First-principles data

YGe2NbO6 (space group Amm2, No. 38), (010) slab, 6.2 Å slab by r²SCAN+D3(BJ)-ATM → specific surface energy 0.74 J/m^2
ZrNb3C2N2 (space group P4/mmm, No. 123), (110) slab, 6.7 Å slab by PBEsol → specific surface energy 1.61 J/m^2
RaGaAs (space group P3m1), (11-20) surface, 13.1 Å film by r²SCAN → specific surface energy 0.39 J/m^2
BaCu2Te2 (space group Pnma, No. 62), (010) slab, 6.6 Å slab by PBEsol → specific surface energy 0.52 J/m^2
hexagonal Gd2O2S (space group P-3m1), (10-11) surface, 5.9 Å film by PBEsol → specific surface energy 1.62 J/m^2
Ti3W4 (space group R-3m, No. 166), (0001) slab, 19.0 Å slab by r²SCAN → specific surface energy 3.29 J/m^2
CsAuSe3 (space group C2/c, No. 15), (001) slab, 7.1 Å slab by PET-MAD-S 1.6 (machine-learned potential) → specific surface energy 0.13 J/m^2
IrGa2 (space group P-62m, No. 189), (10-10) slab, 12.3 Å slab by HISS (remark: doubtful: it includes the strain energy of another functional's geometry) → specific surface energy 1.57 J/m^2
SrIr2SnSb (space group P4/nmm, No. 129), (100) slab, 6.6 Å slab by r²SCAN → specific surface energy 0.98 J/m^2
MgRuIn2 (space group Cmcm, No. 63), (010) slab, 10.5 Å slab by HSE06 (remark: doubtful: it includes the strain energy of another functional's geometry) → specific surface energy 0.75 J/m^2
Fe6Ga (space group R-3m), (0001) surface, 17.1 Å film by PET-OMat-S (machine-learned potential) → specific surface energy 2.86 J/m^2
CoPtCu2 (space group P4mm), (110) surface, 3.8 Å film by MACE-MPA-0 (machine-learned potential) → specific surface energy 1.72 J/m^2
Ir2CoPt (space group R3m, No. 160), (11-20) slab, 5.4 Å slab by PBEsol → specific surface energy 2.92 J/m^2
In3GaAs2Sb2 (space group C2/m), (100) surface, 13.4 Å film by PET-MAD-S 1.6 (machine-learned potential) → specific surface energy 0.34 J/m^2
Ag2SnTe3 (space group Cmc21, No. 36), (100) slab, 13.5 Å slab by r²SCAN → specific surface energy 0.16 J/m^2
CaMnF6 (space group C2/m, No. 12), (100) slab, 11.7 Å slab by vdW-DF-cx (remark: doubtful: it includes the strain energy of another functional's geometry) → specific surface energy 0.43 J/m^2
FeCo8 (space group I4/mmm, No. 139), (100) slab, 7.4 Å slab by r²SCAN (remark: doubtful: it includes the strain energy of another functional's geometry) → specific surface energy 2.78 J/m^2
Ca2MgO3 (space group Immm, No. 71), (001) slab, 19.5 Å slab by rMS-RPBEl (remark: doubtful: it includes the strain energy of another functional's geometry) → specific surface energy 1.32 J/m^2
AgAuCuSn (space group P21/m, No. 11), (100) slab, 10.2 Å slab by r²SCAN → specific surface energy 0.62 J/m^2
Sr2Pt4Si3 (space group I-4m2), (100) surface, 8.3 Å film by PBEsol → specific surface energy 1.20 J/m^2
InAl5 (space group P4/mmm, No. 123), (110) slab, 4.2 Å slab by r²SCAN → specific surface energy 0.89 J/m^2
MgPd5Al4 (space group P4/mmm, No. 123), (110) slab, 6.4 Å slab by PBEsol → specific surface energy 1.38 J/m^2
BaIrRh2In4 (space group R-3m), (10-10) surface, 6.5 Å film by LDA (remark: doubtful: it includes the strain energy of another functional's geometry) → specific surface energy 1.47 J/m^2
Ag2SbF8 (space group C2/m), (100) surface, 10.0 Å film by BEEF-vdW (remark: doubtful: it includes the strain energy of another functional's geometry) → specific surface energy 0.15 J/m^2